K2Se3 (Cmc21) / PBE+D3(BJ) / hole mass (harmonic mean over directions) 1.089 m_e
HfSn2O6 (I4/mmm) / PBEsol / density 8.701 g/cm³ / mean distance to the nearest neighbour 2.192 Å / lattice constant a 3.585 Å / lattice constant c 15.21 Å / mean distance from the Sn site to its 8 nearest neighbours 2.199 Å
Hf2Zr2C3N (R-3m), +2.4% biaxial strain in the (0001) plane, other dimensions held / PET-OMat-S (machine-learned potential) / energy relative to the unstrained cell 24.01 meV/atom / mean in-plane stress, positive in tension 12.21 GPa
Cd$_2$Sn$_2$S$_2$TeSe (Pmm2) / PBE / volume 25.8 Å³ per atom
SnSi$_4$C$_5$ (R3m) / PET-OMAD-S (machine-learned potential) (remark: without LO-TO splitting) / highest zone-center phonon 899 cm⁻¹
SrIn2Si2 (I4/mmm) / r²SCAN / formation energy -0.13 eV per atom
TaNbSb$_2$ (Imm2) / PBE (remark: without LO-TO splitting) / highest zone-center phonon 223 cm⁻¹
BiSb$_3$Te$_6$ (Cm) / PBE+D3(BJ) / volume 32.0 Å³ per atom
IrPtSi$_2$ (P2$_1$/m), ε$_{biax}$ = +1% in the (010) plane / LDA / computed band gap 0.00 eV
HfGeO$_4$ (I-4m2) / PBE (remark: without LO-TO splitting) / highest zone-center phonon 714 cm⁻¹
Mo$_2$S$_3$Se (P3m1) / PET-MAD-S 1.6+D3(BJ) (machine-learned potential) / volume 18.5 Å³ per atom
SrAgSeH (P4/nmm) / PBEsol+D3(BJ) / computed band gap 1.29 eV
PbSi$_2$N$_4$ (Cc) / revPBE+D3(BJ) / formation energy -0.21 eV per atom
KGdIr$_2$Se$_6$ (P4/mmm) / PBE / volume 23.9 Å³ per atom
BaO (P4/nmm), fixed PbO cell / optB88-vdW / electron effective mass 0.38 electron masses; vs measured: unstrained BaO (phase not stated): electron mass 0.59 m_e (600 K, Hall mobility)
In$_2$Ga$_3$As$_5$ (R3m) / PET-OMat-S (machine-learned potential) / lowest optical phonon at the zone centre (negative if imaginary) 34.79 cm⁻¹
Al$_4$TeSeP$_2$ (Fmm2) / PBE / density of states within about 0.2 eV of the Fermi level 0.304 states/eV per atom
zinc-blende InP (F-43m), +1% biaxial strain in the (001) plane / GFN1-xTB (tight binding) / lowest optical phonon at the zone centre (negative if imaginary) 327.6 cm⁻¹
Sn$_2$BiSb$_3$Te$_8$ (Cm) / HSE06@PBE (remark: doubtful: the step to a band edge, which was taken from another method's bands, may not hold here) / computed smallest direct gap 0.295 eV
Ru$_2$CoSn (Fm-3m) / r²SCAN / magnetic moment 1.00 μB per atom
NiZnTi$_2$O$_6$ (R3) / PBEsol / volume 10.0 Å³ per atom
YInAlN3 (I4mm), at 10 GPa / LDA / computed smallest direct gap 0.777 eV
AgCu$_2$FeF$_7$ (C2/c) / PBE+U / lattice constant a 12.72 Å / lattice constant b 7.790 Å / lattice constant c 6.949 Å / β of the conventional cell 121.3 °
GeSi$_2$C$_2$Sn (P3m1) / LDA / density of states within about 0.2 eV of the Fermi level 0.309 states/eV per atom
GaAl$_3$N$_4$ (P3m1) / PBE / lowest optical phonon at the zone centre (negative if imaginary) 131.1 cm⁻¹ / mean electronic relative permittivity 4.839
tetragonal PbTiO3 (P4mm), +3% biaxial strain in the (001) plane, other dimensions held / SCAN / energy relative to the unstrained cell 25.30 meV/atom / mean in-plane stress, positive in tension 9.809 GPa
HfZrTiN$_3$ (P3m1), ε$_{biax}$ = +1% in the (0001) plane / PBEsol / volume 11.0 Å³ per atom
Pb$_2$GeSi (C2/m) / r²SCAN / density 6.973 g/cm³ / mean distance to the nearest neighbour 2.553 Å / lattice constant a 7.894 Å / lattice constant b 9.027 Å / lattice constant c 6.887 Å / β of the conventional cell 90.25 °
In3ScAl2N6 (P31m) / PET-MAD-S 1.6 (machine-learned potential) / bulk modulus 163 GPa
In$_3$Ga$_5$N$_4$As$_4$ (P3m1), ε_[1-100] = +1.5%, uniaxial / PBE / volume 19.3 Å³ per atom
TiTaVN$_3$ (Imm2) / PET-OMat-S (machine-learned potential) (remark: without LO-TO splitting) / highest zone-center phonon 608 cm⁻¹
InGaAl2O6 (R3) / PBE (remark: without LO-TO splitting) / highest zone-center phonon 665 cm⁻¹